Simulation summary

cadmium scandium sulfide (CdSc$_2$S$_4$) in P1 by DFT (PBE) (remark: doubtful) => hole mass (harmonic mean over directions) 1.422 m_e
Pb6HgZnSe8 in P2/m, +2.4% biaxial strain in the (001) plane, other dimensions held by DFT (PBE) => calculated smallest direct gap 0.899 eV
hexagonal FeGe in P6/mmm, ISPIN = 1 by DFT (PBE) (remark: doubtful) => density of states within about 0.4 eV of the Fermi level 1.569 states/eV per atom
vanadium nitride (V$_2$N) in P-3m1, cell parameters taken from Ta$_2$N by DFT-LDA => lowest optical phonon at the zone centre (negative if imaginary) 203.8 cm⁻¹
CoNi2TeO6 in R3 by DFT (PBE) (remark: doubtful) => shortest distance from Te to its first shell of neighbours 2.011 Å
vanadium sulfide (VS$_2$), nanosheet, uniaxial strain ε$_{yy}$ = +1.5%, y in-plane and ⊥ shortest lattice vector by DFT (r2SCAN) => work function 5.63 eV
nickel aluminum boride (NiAl$_2$B$_6$) in R-3m by DFT (r2SCAN) => volume 8.2 Å³/atom
ordered PtGe$_{0.125}$Si$_{0.875}$ in Cm by DFT (PBE) => density of states within about 0.4 eV of the Fermi level 0.263 states/eV per atom